DFT results

CrSc2SbO8 (#65) by r2SCAN+U => magnitude of the Cr spin magnetic moment with spin-orbit coupling 1.06 Bohr magnetons, net spin magnetic moment including spin–orbit interaction 1.00 μB per formula unit
V2PdNiO8 (#164) by r2SCAN+U => magnetization M 0.17 μB/atom